DFT results

crystal  symmetry  system  functional  remark  energy of formation [eV/atom]  lab value
ZrNb3Si4  Pm, no. 6  -  DFT-LDA  doubtful: it includes the strain energy of another functional's geometry  -0.69  -
KAgI2  P-3m1  -  PBE+D4  -  -1.00  -
InGaPAs  Pmm2  -  PET-OMat-S (machine-learned potential)  -  -0.28  -
Ge2SbGaSe5  P3m1, no. 156  -  rev-vdW-DF2  -  -0.30  -
LiRuZn2  Fm-3m  -  DFT (PBE)  -  -0.10  -
YSmCuO4  I4mm, no. 107  -  MACE-MPA-0 (machine-learned potential)  -  -2.79  -
SrBi2Te4  -  nanosheet  PET-OMAD-S (machine-learned potential)  -  -0.60  -
MoCo3GeSi3  R3  -  DFT (PBE)  -  -0.34  -
Na6SbPTe8  Amm2, no. 38  -  rSCAN  doubtful: it includes the strain energy of another functional's geometry  -0.62  -
Pb4HgSeTe4  R3m, no. 160  -  PET-OMat-S (machine-learned potential)  -  -0.33  -
TaSbS5  I4mm, no. 107  -  SevenNet-l3i5 (machine-learned potential)  -  -0.11  -
YNbInC  P63mc, no. 186  -  r2SCAN meta-GGA  -  -0.55  -
ScZnAlC2  P-4m2  -  DFT (PBEsol)  -  0.34  -
ordered GaAs0.2Sb0.8  Imm2, no. 44  -  SevenNet-0+D3(BJ) (machine-learned potential)  -  -0.12  -
KAuC2N2  R-3, no. 148  -  MACE-MPA-0 (machine-learned potential)  -  -0.18  -
ordered Hg0.5Mg0.5Se  P3m1, no. 156  P3m1-type order, 12% pairs of dissimilar atoms  DFT (PBEsol)  -  -0.70  -
LiMoC2  R-3m, no. 166  -  LAK  doubtful: it includes the strain energy of another functional's geometry  0.56  -
Li2MgSn  P4/mmm, no. 123  -  PBE+D3(BJ)  -  -0.34  -
KSr2AsI2  P-6m2, no. 187  -  rSCAN  -  -1.65  -
ordered Mg0.5Hg0.5S  P-4m2, no. 115  -  r2SCAN meta-GGA  -  -0.92  -
monoclinic Co3Se4  -  -  MACE-MPA-0 (machine-learned potential)  -  -0.28  Co0.75Se (alloy, γ): formation enthalpy -54.5 kJ/mol (298.15 K, recalculated from 700 K with estimated heat capacity, electrochemical cell EMF)
TaWRu  Amm2, no. 38  -  MACE-MPA-0 (machine-learned potential)  -  -0.05  -
Cs2CuAsBr6  Fm-3m, no. 225  -  SevenNet-0 (machine-learned potential)  -  -1.07  -
PtIrSi2  Pmn21  -  DFT (PBE)  doubtful: it includes the strain energy of another functional's geometry  -0.72  -